{"compound": "Mg3HgS4", "space_group": "P-43m", "system": "-1.5% uniaxial strain along [001]", "method": "LDA", "cell volume per atom [Å³/atom]": 22.4}
{"compound": "Ti2CuGe", "space_group": "P4/mmm", "method": "PET-OMat-S (machine-learned potential)", "elastic stiffness c44 [GPa]": 94.34, "νH": 0.327, "polycrystalline P-wave velocity [km s⁻¹]": 5.422, "transverse sound velocity vt of the polycrystalline aggregate [km s⁻¹]": 2.748, "θD from the mean sound velocity [K]": 372.6}
{"compound": "Mg3Sc4Zr", "space_group": "P4/mmm", "method": "MS-B86bl", "E_form [eV per atom]": -0.03}
{"compound": "Ca2Ni3Au", "space_group": "#166", "method": "PET-OMat-S (machine-learned potential)", "remark": "without LO-TO splitting", "ω_max(Γ) [cm^-1]": 225}
{"compound": "ordered MgSn2S2.5Se0.5", "space_group": "#25", "method": "BEEF-vdW", "E_form [eV per atom]": -0.75}
{"compound": "IrSnSe4", "space_group": "C2/m", "system": "+0.8% biaxial strain in the (100) plane", "method": "HSE06+D3(BJ)", "cell volume per atom [Å³/atom]": 21.9}
{"compound": "Cs2Zn2SnTe4", "space_group": "#12", "method": "HSE06", "frequency of the lowest Γ-point optical mode (negative values denote imaginary frequencies) [cm^-1]": 38.45}
{"compound": "KYS2", "space_group": "#166", "system": "+2% biaxial strain in the (11-20) plane, other dimensions held", "method": "r2SCAN+D3(BJ)-ATM", "static dielectric constant ε0": 11.4}
{"compound": "In4Al4NAs7", "space_group": "#160", "system": "at 1 GPa", "method": "MACE-MPA-0+D3(BJ) (machine-learned potential)", "cell volume per atom [Å³/atom]": 23.4}
{"compound": "Pb5SnS5Te", "space_group": "#156", "method": "r2SCAN+rVV10", "cell volume per atom [Å³/atom]": 28.2}
{"compound": "YZn2Si", "space_group": "#38", "method": "PET-OMat-S (machine-learned potential)", "frequency of the lowest Γ-point optical mode (negative values denote imaginary frequencies) [cm^-1]": 73.26}
{"compound": "Zr3NbO8", "space_group": "#215", "method": "MACE-MPA-0 (machine-learned potential)", "K0 [GPa]": 209}
{"compound": "NaLiBe2Sb2", "space_group": "P-3m1", "system": "+2.4% uniaxial strain along [11-20]", "method": "DD-RSH-CAM", "calculated min. direct gap [eV]": 1.844}
{"compound": "trichromium silicide", "space_group": "#225", "method": "PBEsol", "remark": "without LO-TO splitting", "ω_max(Γ) [cm^-1]": 389}
{"compound": "Sc2ZrInO", "space_group": "P4/mmm", "method": "PBEsol", "cell volume per atom [Å³/atom]": 17.2}
{"compound": "Zn5HgS2Te4", "space_group": "#156", "method": "HSE06", "calculated density [g/cm3]": 5.674, "average nearest-neighbor distance ⟨dNN⟩ [Å]": 2.535, "lattice parameter a [Å]": 4.227, "cell parameter along the c axis [Å]": 20.84, "mean bond length between the Zn site and its 4 nearest neighbours [Å]": 2.568}
{"compound": "CdIn2SiN4", "space_group": "#121", "system": "at 15 GPa", "method": "MACE-MPA-0 (machine-learned potential)", "remark": "without LO-TO splitting", "ω_max(Γ) [cm^-1]": 821}
{"compound": "Sr2BiTaO6", "space_group": "#225", "method": "PET-OMat-S (machine-learned potential)", "cell volume per atom [Å³/atom]": 15.8}
{"compound": "Cd2HgZnSTe3", "space_group": "Amm2", "method": "PBEsol", "K0 [GPa]": 45}
{"compound": "Ga2BiSb", "space_group": "#115", "method": "MS2", "remark": "doubtful: it includes the strain energy of another functional's geometry", "mixing energy relative to GaSb and GaBi in the F-43m structure [meV per atom]": 8.993}
{"compound": "Co7In", "space_group": "#225", "method": "HSEsol", "remark": "without LO-TO splitting", "ω_max(Γ) [cm^-1]": 310}
{"compound": "niobium diarsenide", "space_group": "#12", "system": "+3% biaxial strain in the (100) plane, other dimensions held", "method": "PET-OMat-S (machine-learned potential)", "frequency of the lowest Γ-point optical mode (negative values denote imaginary frequencies) [cm^-1]": 112.6}
{"compound": "ZrGaSi2", "space_group": "#139", "method": "PBEsol", "D(E) averaged from about 0.2 eV below to about 0.2 eV above EF [states/eV per atom]": 0.561, "average vF [10⁵ m/s]": 4.790, "G_VRH [GPa]": 31.22, "polycrystalline Young's modulus (Hill) [GPa]": 86.10, "elastic stiffness c11 [GPa]": 141.0, "elastic stiffness c12 [GPa]": 122.0}
{"compound": "AuCa", "space_group": "Cmcm", "method": "PBEsol", "D(E) averaged from about 0.2 eV below to about 0.2 eV above EF [states/eV per atom]": 0.545, "polarization-averaged intraband plasma energy [eV]": 4.165, "ρ × λ (directional average) [10⁻¹⁶ Ω m²]": 17.23}